compound & space group & theory & result \\
\hline
Cl₂FGd & C2/c & DFT-r2SCAN & electron density of states mass 39 m_e; effective density of conduction states at 300 K 6.2e+21 per cm³; distance to the next conduction band of its spin 0.00 eV; hole mass 2.5 m_e; hole density of states mass 6.6 m_e; effective density of valence states at 300 K 4.3e+20 per cm³ \\
intermetallic Hf₃TaRu₂ & P4/mmm & DFT-r2SCAN & elastic constant (C11) 342 GPa; elastic constant (C12) 104 GPa; elastic constant (C13) 119 GPa; elastic constant (C33) 269 GPa; elastic constant (C44) 92.5 GPa; elastic constant (C66) 77.0 GPa \\
Zr5Ge3 & P63/mcm & DFT-r2SCAN & nearest neighbours (Zr–Ge) 2.76 Å; nearest neighbours (Zr–Zr) 2.81 Å \\
BaBiLaO₆Sr & P1̄ & DFT-r2SCAN & electron density of states mass 0.66 m_e; effective density of conduction states at 300 K 1.3e+19 per cm³; distance to the next conduction band 0.06 eV; hole mass 4.4 m_e; hole density of states mass 6.2 m_e; effective density of valence states at 300 K 3.8e+20 per cm³ \\
strontium yttrium selenide (Sr₂YSe₃) & P3̄m1 & r²SCAN+rVV10 & electrons per atom (filled shells, Y 4d) 2.1; electrons per atom (filled shells, Se 4p) 5.1; band centre from the Fermi level (filled shells, Se 4p) -4.40 eV \\
Hf3Zr3FeAl2 & P-62m & DFT-r2SCAN & electrons per atom (filled shells, Hf 5d) 3.0; band centre from the Fermi level (filled shells, Hf 5d) -1.53 eV; electrons per atom (filled shells, Zr 4d) 3.1; band centre from the Fermi level (filled shells, Zr 4d) -1.65 eV; electrons per atom (filled shells, Fe 3d) 6.9; band centre from the Fermi level (filled shells, Fe 3d) -1.95 eV \\
Cl₂Cu₂O₄Sr₃ & I4/mmm & r²SCAN+U & volume 16.0 Å³/atom \\
Al₂Ge₂O₈Sr & P3̄ & r²SCAN with spin–orbit coupling & valence spin splitting 0.00 meV; valence spin splitting coefficient α 0.00 eV Å; conduction spin splitting 0.00 meV; conduction spin splitting coefficient α 0.00 eV Å \\
calcium lanthanum telluride (CaLaTe₂) & R3̄m & r²SCAN+rVV10 & theoretical band gap 0.00 eV \\
thorium sulfide (Th₂S₅) & Pbcn & DFT-r2SCAN & distance to the next valence band 0.00 eV \\
calcium lead selenide (CaPbSe₂) & P4/mmm & r²SCAN+rVV10 & electron effective mass 0.16 m_e \\
FIn₃O₄ & Cc & DFT-r2SCAN & electrons per atom (filled shells, In 5s) 0.5; band centre from the valence band top (filled shells, In 5s) -4.51 eV; electrons per atom (filled shells, In 5p) 0.7; band centre from the valence band top (filled shells, In 5p) -2.85 eV; electrons per atom (filled shells, O 2p) 4.9; band centre from the valence band top (filled shells, O 2p) -1.64 eV \\
CeCdV2O8 & I-4m2 & DFT-r2SCAN & electrons per atom (filled shells, Ce 5d) 1.3; band centre from the valence band top (filled shells, Ce 5d) -2.79 eV; electrons per atom (filled shells, Ce 4f) 0.8; band centre from the valence band top (filled shells, Ce 4f) -1.44 eV; electrons per atom (filled shells, Cd 4d) 10; band centre from the valence band top (filled shells, Cd 4d) -5.85 eV \\
calcium bismuth niobium oxide (CaBi₂NbO₈) & Cmmm & DFT-r2SCAN & interband ε2 (0.5 eV) 1.9; interband ε2 (0.75 eV) 1.2; interband ε2 (1 eV) 1.5; interband ε2 (1.25 eV) 0.71; interband ε2 (1.5 eV) 0.22; interband ε2 (2 eV) 0.47 \\
Cr₄SbSe₈ & R3̄m & DFT-r2SCAN & sizes of spin moments (with spin-orbit coupling, Se) 0.17 μB; net spin moment (with spin-orbit coupling) 11.17 μB per formula unit \\
CaNi2Al3 & Cmcm & DFT-r2SCAN & mean interband ε2 from 800 to 2500 nm 31 \\